Calculated properties

crystal  space group  theory  remark  result
La4GeTeSe2  P2/m  r2SCAN+rVV10  -  average QTAIM charge of La 1.56 e; average QTAIM charge of Ge -1.92 e; average QTAIM charge of Te -1.39 e; average QTAIM charge of Se -1.46 e
Sc2RhCu  Fm-3m  r2SCAN  -  3d orbital population per Sc atom (occupied states) 1.9; occupied Sc 3d band centre relative to EF -2.27 eV; 4d orbital population per Rh atom (occupied states) 8.4; occupied Rh 4d band centre relative to EF -2.80 eV; 3d orbital population per Cu atom (occupied states) 9.7; occupied Cu 3d band centre relative to EF -3.42 eV
Hf3CuZn2  P4/mmm  r2SCAN  -  μ_0M_s 0.081 T; spin polarisation P(EF) -41 %
YAuIn3  I4mm  r2SCAN  -  ⟨V_Bader⟩(Y) 19.0 Å^3; ⟨V_Bader⟩(Au) 28.5 Å^3; ⟨V_Bader⟩(In) 24.7 Å^3
KLiMnBr6  P312  r2SCAN+U+rVV10  -  nearest-neighbour Mn–Br distance 2.48 Å; nearest-neighbour Li–Br distance 2.65 Å; nearest-neighbour K–Br distance 3.21 Å
YO(OH)  P21/m  r2SCAN  -  average QTAIM charge of Y 2.24 e; average QTAIM charge of O -1.40 e; average QTAIM charge of H 0.56 e
Ca2CoGa4Ge2  I4/mmm  r2SCAN  -  unsigned quadrupole coupling constant (QCC) of Co 6.12 MHz; maximum cobalt nuclear quadrupole resonance (NQR) frequency 1.31 MHz; Ga-site Vzz 9.19 ×10²¹ V/m²; electric field gradient asymmetry η at the gallium nucleus 0.64; unsigned quadrupole coupling constant (QCC) of Ga 38.0 MHz; maximum gallium nuclear quadrupole resonance (NQR) frequency 20.3 MHz
TlEuMo2O8  P4/nnc  r2SCAN  -  d ln M/d ln V 0.06; modulus of hydrostatic compression 50.7 GPa
PuCl3  R-3  r2SCAN+rVV10 shifted to the HSE06 gap  -  n(0) 1.72; high-frequency dielectric constant 2.96; index of refraction n for 589 nm light 1.75; birefringence in the long-wavelength limit 0.087; birefringence at 589 nm 0.103; νd 35
Ca2IrPt3Al4  P-4m2  r2SCAN  -  ΔEf -1.06 eV atom⁻¹
Ba8PtGa2  C2/m  r2SCAN  -  nearest-neighbour Ba–Pt distance 3.37 Å; nearest-neighbour Ba–Ga distance 3.42 Å
MgAgAuIn  F-43m  r2SCAN  -  ⟨V_Bader⟩(Mg) 6.0 Å^3; ⟨V_Bader⟩(Ag) 21.8 Å^3; ⟨V_Bader⟩(Au) 27.5 Å^3; ⟨V_Bader⟩(In) 19.0 Å^3
Sc2WRu5Si2  P4/mbm  r2SCAN  -  3p orbital population per Si atom (occupied states) 2.7; occupied Si 3p band centre relative to EF -4.93 eV
K2UO2Br4  C2/m  r2SCAN+rVV10  -  unsigned quadrupole coupling constant (QCC) of Br 93.1 MHz; maximum bromine nuclear quadrupole resonance (NQR) frequency 49.7 MHz
LaPdGe3  I4mm  r2SCAN  -  5d orbital population per La atom (occupied states) 2.0; occupied La 5d band centre relative to EF -3.21 eV; 4f orbital population per La atom (occupied states) 0.2; occupied La 4f band centre relative to EF -1.64 eV; 4d orbital population per Pd atom (occupied states) 9.2; occupied Pd 4d band centre relative to EF -4.12 eV
CeTb3N4  P2/c  HSE06  4f levels left out  calculated band gap 0.00 eV
InGa2Al  Pmmm  r2SCAN  -  small-sphere absorption in water over the 400–700 nm range 3.6 μm²/μm³; small-sphere absorption in water over the 700–1350 nm range 0.88 μm²/μm³
C14H24N6O12S2Zn  P-1  r2SCAN+rVV10  -  nearest-neighbour Zn–O distance 2.09 Å
BaCa2(AsO4)2  R-3  r2SCAN  -  nearest-neighbour As–O distance 1.68 Å; nearest-neighbour Ca–O distance 2.37 Å; nearest-neighbour Ba–O distance 2.72 Å
TmCu4Ag  F-43m  r2SCAN  -  shear modulus of elasticity 44.9 GPa; elastic modulus (E) 120 GPa; Poisson's ratio 0.34; theoretical density 10.2 g/cm³; modulus of hydrostatic compression 124 GPa; universal elastic anisotropy index 0.00
Sr2LaNp3N8  Cm  r2SCAN  -  magnetic moment per atom 0.14 μ_B/atom
BaAu3GaAl  Cmcm  r2SCAN  -  small-sphere absorption in water over the 400–700 nm range 23 μm²/μm³; small-sphere absorption in water over the 700–1350 nm range 6.3 μm²/μm³
Ru5CuGa6  Immm  r2SCAN  -  elastic modulus c44 107 GPa; elastic modulus c55 86.0 GPa; elastic modulus c66 96.7 GPa
Ca2Al2O5  Fmmm  r2SCAN  -  B/G ratio 1.92; longitudinal wave speed cL 8.46 km/s; speed of sound (transverse waves) 4.68 km/s; average speed of sound 5.22 km/s; TD 691 K; minimum lattice thermal conductivity 2.0 W/(m·K)